DFT results

GGA-PBE predicts that CoFe (Cmmm) (-2% biaxial strain in the (001) plane) has a computed band-gap energy of 0.00 eV. As measured, unstrained CoFe (phase not stated) has a band gap of 0 eV (metallic, no gap). GGA-PBEsol gives Ni3In2PBr (R3m) (+2% biaxial strain in the (0001) plane) a computed band-gap energy of 0.00 eV.